We ran HSE06 on r2SCAN+rVV10 geometries on Si_Al substitutional defect at the 180° DW on (10-10) in wz-AlN (the zigzag inversion boundary IDB*, charge +1, one defect per 185 Å² of wall, wall moving held flat) (remark: not checked against measurements) and found that its barrier for the same area of wall without the defect is 5.947 eV.
We ran LDA on r2SCAN+rVV10 geometries on Gd in place of Hf paired with a vacancy of O at the 180° domain wall on (010) in polar orthorhombic (Pca21) HfO2 (with the tetragonal pattern reversed and the polar layers in register, which is locally Pbca, charge +1, defect at (0, 0, 0) and (0.25, -0.25, -0.25) of the non-polar parent's cell, 3-fold O site, one defect per 53 Å² of wall, wall moving with oxygen crossing the cation plane) (remark: not checked against measurements) and found that its barrier for the same area of wall without the defect is 0.840 eV.